We ran DFT (LDA) on Sn3C2Ge (space group P3m1) and found that its cell volume per atom is 18.7 Å3/atom.
When Cs4PF (space group Pmn21) (biaxially strained by +4.5% in the (001) plane) is calculated with MACE-MPA-0 (machine-learned potential) (remark: doubtful: it relaxed to a cell whose proportions differ from the given one's by over 8%), the cell volume per atom is 53.2 Å3/atom.
We ran MACE-MPA-0 (machine-learned potential) on Cr5Te8 (space group C2/m) (remark: doubtful: it relaxed to a cell whose proportions differ from the given one's by over 8%) and found that its cell volume per atom is 25.8 Å3/atom.
We ran DFT (PBEsol) on Na3Li3CdBr8 (space group C2/m) and found that its cell volume per atom is 24.7 Å3/atom.
We ran EAM (force field) on PtPdAu6 (space group P4/mmm) (biaxially strained by +1.2% in the (001) plane) and found that its cell volume per atom is 16.5 Å3/atom.
We ran GFN1-xTB (tight binding) on GaAlP2 (space group Ima2) and found that its cell volume per atom is 21.9 Å3/atom.
When Cr4OS3I4 (space group Pmm2) is calculated with DFT (LDA), the cell volume per atom is 22.9 Å3/atom.
When Pd3Bi2AlCl2 (space group I-4m2) (at 2 GPa) is calculated with PBE+D3(BJ), the cell volume per atom is 20.9 Å3/atom.